{"formula": "NaHg2GaS4", "sg": "I-42m, tetragonal", "case": "+0.75% (001) biaxial strain", "xc": "LDA", "effective mass of electrons [m_e]": 0.11}